When Ga2AlAs2Sb (No. 156) is calculated with PBEsol, the shear modulus (Hill average) is 35.10 GPa, the Young's modulus (Hill average) is 88.65 GPa, the elastic constant C11 is 114.5 GPa, the elastic constant C12 is 41.37 GPa, the elastic constant C13 is 31.06 GPa and the elastic constant C33 is 124.7 GPa. When Hf2TiO6 (No. 139) is calculated with MACE-MPA-0 (machine-learned potential), the energy of formation is -3.4 eV/atom. We ran PBE on ordered Na0.5Li0.5BaAs (No. 189) (-1.5% (10-10) biaxial strain) and found that its computed band gap is 0.6 eV. When CaIn2Si2 (No. 99) (+1% uniaxial strain parallel to [001]) is calculated with PBEsol, the mean transverse strain is -0.186 %.